hybrid DFT (HSE06) gives Ge on Si's site next to P on Si's site in beta-Si3N4 (P63/m) (net spin 1 μB at charge 0 and 0 μB at charge -1, in a metastable form at charge 0) (remark: one charge is never the lowest (negative U); it has rearranged away from the named sites; such energies were too low in their lab check) a vertical absorption energy for exciting an electron from the defect at charge -1 to the conduction band of 4.81 eV and an E_em for hole capture at q = -1 (vertical, if radiative) of 0.95 eV.